Calculated properties

Compound, Symmetry, Case, Method, Remark, Result, observed
(010)-oriented Ba3Ag2Sn2 surface, No. 12, 9.9 Å thick film, r2SCAN meta-GGA, -, surface energy γ 0.63 J m-2, -
Co3Si, No. 194, "titanium substituting for silicon (Ti_Si), 1-in-6 replacement", DFT (PBEsol), -, substitutional energy 0.60 eV, -
CsCl-type RuSi, Pm-3m, "Pb substituting for Si, 1 in 16", DFT-LDA, -, electronic density of states near the Fermi level (within about 0.4 eV) 0.207 states/eV per atom, -
Ti2Ru3Al, P4/mmm, -, MACE-MPA-0 (machine-learned potential), -, ΔE_f -0.79 eV/atom, -
Pd2Co2Ni2SiGe2, No. 6, -, SevenNet-0 (machine-learned potential), -, polycrystalline shear modulus in the Voigt-Reuss-Hill approximation 38.97 GPa; aggregate Young's modulus Y (VRH) 108.8 GPa; highest zone-center phonon frequency of the computed cell 358.8 1/cm; mixing enthalpy with respect to Amm2 Pd2Co2Ni2Ge3 and Amm2 Pd2Co2Ni2Si3 2.861 meV/atom; Poisson's ratio from the Hill-averaged bulk and shear moduli 0.396; isotropic aggregate V_P 5.045 km s⁻¹, -
Mg6CdZnO8, No. 65, "copper substituting for magnesium (Cu_Mg) (site 2 of 2), 1-in-12 replacement", PET-OMat-S (machine-learned potential), -, substitutional energy 4.76 eV, -
MgY2Rh3, P-3m1, "(10-10) surface, 12.1 Å film", HISS, -, computed energy gap 0.00 eV, -
Ca2Pd4AgSb3, No. 115, "neutral palladium-on-antimony antisite defect (Pd_Sb) (4-fold site), periodic cell with 30 atoms", TM, -, electronic density of states near the Fermi level (within about 0.4 eV) 0.486 states/eV per atom, -
(110)-oriented tin disulfide surface, No. 122, 10.1 Å thick film, HSE06 hybrid DFT, -, computed smallest direct gap 2.726 eV, "bulk SnS2 (CdI2 type, P-3m1): smallest direct gap = 2.88 eV (single crystal, forbidden direct transitions, optical absorption)"
(110)-oriented Ca3Pd2As4 surface, No. 12, 8.1 Å thick film, DFT-LDA, doubtful: it includes the strain energy of another functional's geometry, surface energy γ 0.92 J m-2, -
Ti2SnN, -, "(11-20) surface slab, thickness t ≈ 8 Å (ordered-cell indices), Ge substitution at the outermost Sn sites", HSE06 hybrid DFT, -, net magnetic moment μ 0.13 Bohr magnetons per atom, -
Ba4Nb2O9, No. 176, "tantalum substituting for niobium (Ta_Nb), 1-in-4 replacement", SevenNet-l3i5 (machine-learned potential), -, substitutional energy -1.05 eV, -